First-principles data

AgGa4PtY2 [Amm2] | r2SCAN | C11: 162 GPa | C12: 87.2 GPa | C13: 49.1 GPa | C22: 190 GPa | C23: 60.5 GPa | C33: 201 GPa
IrMn2Ti3 [P4/mmm] | r2SCAN | C11: 319 GPa | C12: 102 GPa | C13: 94.3 GPa | C33: 345 GPa | C44: 53.6 GPa | C66: 69.7 GPa
Au6SnZn [C2/m] | r2SCAN (remark: elastically unstable) | C44: 18.8 GPa | C55: 19.5 GPa | C66: -12.0 GPa | C15: 7.6 GPa | C25: 5.9 GPa | C35: 6.0 GPa
HfNi9Ti2 [P4/mmm] | r2SCAN | C11: 312 GPa | C12: 155 GPa | C13: 156 GPa | C33: 310 GPa | C44: 123 GPa | C66: 122 GPa
C8H8O2 [P-1] | r²SCAN+rVV10 | C11: 14.8 GPa | C12: 8.4 GPa | C13: 8.9 GPa | C22: 18.1 GPa | C23: 19.5 GPa | C33: 40.1 GPa
Y5Sn2Sb2 [Cmce] | r²SCAN+rVV10 | C44: 34.3 GPa | C55: 43.4 GPa | C66: 15.7 GPa
Ir2SiZn [P4/mmm] | r2SCAN | C11: 467 GPa | C12: 128 GPa | C13: 177 GPa | C33: 282 GPa | C44: 93.0 GPa | C66: 78.2 GPa
Ag2Al3Ba [P6/mmm] | r2SCAN | C11: 112 GPa | C12: 42.8 GPa | C13: 42.3 GPa | C33: 136 GPa | C44: 47.9 GPa
AgF6Sn [P-1] | r2SCAN | C45: -0.8 GPa | C46: 7.1 GPa | C56: 12.8 GPa
ZrRhPtGa [I-4m2] | r2SCAN | C11: 231 GPa | C12: 197 GPa | C13: 153 GPa | C33: 307 GPa | C44: 60.3 GPa | C66: 148 GPa
AgAl2Pd [P4/mmm] | r2SCAN | C11: 168 GPa | C12: 126 GPa | C13: 122 GPa | C33: 158 GPa | C44: 81.2 GPa | C66: 82.1 GPa
CuMn5Te8 [F-43m] | r²SCAN+rVV10 | C11: 67.2 GPa | C12: 48.2 GPa | C44: 18.4 GPa
Sn(NH2)2F2 [C2/m] | r²SCAN+rVV10 | C11: 115 GPa | C12: 8.6 GPa | C13: 28.4 GPa | C22: 193 GPa | C23: 18.5 GPa | C33: 57.0 GPa
BaCu2O5Y [P4/mmm] | r2SCAN | C11: 279 GPa | C12: 175 GPa | C13: 63.3 GPa | C33: 214 GPa | C44: 53.1 GPa | C66: 129 GPa
AuMg2Pd4Sb [R-3m] | r2SCAN | C11: 191 GPa | C12: 110 GPa | C13: 84.2 GPa | C33: 213 GPa | C44: 19.0 GPa | C14: -28.2 GPa
S4Sc2Zn [Pnma] | r2SCAN | C11: 123 GPa | C12: 49.9 GPa | C13: 54.7 GPa | C22: 124 GPa | C23: 51.2 GPa | C33: 147 GPa
A-site-ordered perovskite Cu3Fe4LaO12 | r²SCAN+U | C11: 343 GPa | C12: 138 GPa | C44: 103 GPa
HfMoMn [Imma] | r2SCAN | C44: 54.6 GPa | C55: 74.1 GPa | C66: 66.9 GPa
β-AsLiO6U | r2SCAN | C44: 24.5 GPa | C55: 42.7 GPa | C66: 21.1 GPa | C14: -0.3 GPa | C15: -0.1 GPa | C16: -10.8 GPa
CrTi2Te4 [C2/m] | r2SCAN | C11: 95.0 GPa | C12: 29.0 GPa | C13: 28.9 GPa | C22: 99.1 GPa | C23: 28.9 GPa | C33: 98.0 GPa
AgO5PSn [C2/c] | r2SCAN | C44: 3.4 GPa | C55: 76.3 GPa | C66: 36.6 GPa | C15: 24.0 GPa | C25: -0.9 GPa | C35: -28.7 GPa
ordered CuSe0.5S1.5 [Pm] | r2SCAN | C11: 150 GPa | C12: 51.3 GPa | C13: 75.5 GPa | C22: 113 GPa | C23: 62.2 GPa | C33: 104 GPa
BiMg6Zr [Amm2] | r2SCAN | C44: 34.6 GPa | C55: 30.2 GPa | C66: 45.3 GPa
PtS3Te4Y8 [R-3m] | r²SCAN+rVV10 | C11: 128 GPa | C12: 40.6 GPa | C13: 52.9 GPa | C33: 120 GPa | C44: 56.0 GPa | C14: -21.7 GPa